- Sc3C in P-3m1: r2SCAN formation energy from the elements -0.41 eV/atom